First-principles data

CdZn5SSe5 [Cm] was studied in r²SCAN, where its average electron effective mass equals 0.13 m₀. Within HSE06, Mg2SnSe4 [I-42m] is found to have an average electron effective mass of 0.27 m₀.